At the HSE06 hybrid DFT level, CaBe(CO₃)₂ in I4̄2d shows a computed energy band gap of 7.07 eV.
According to r2SCAN meta-GGA, Li₃V₃O₈ in C2 has a mass density of 3.57 g/cm3, an energy relative to competing phases of 70 meV atom⁻¹ and a cohesive energy E_c of 5.48 eV per atom.
According to HSE06 hybrid DFT, LuYSnI₂ in P2/m has a computed energy band gap of 0.31 eV.
At the r2SCAN meta-GGA level, ThRh₂Si in Cmcm shows a cell volume per atom of 18.6 Å^3/atom.